Simulation summary

a-InGaZnO4, O atom (bonded to 2 In and 1 Zn; 3.30 Å from the defect) at an O vacancy (charge +2; the missing O was bonded to 2 In and 1 Zn; nearest metals In at 2.2 Å, Ga at 2.4 Å, Zn at 2.7 Å, Ga at 3.0 Å and In at 3.0 Å) / HSE06 on r2SCAN geometries (remark: such values missed their lab check; a learned potential made the glass) / quadrupole coupling C_Q of ¹⁷O: 3.27 MHz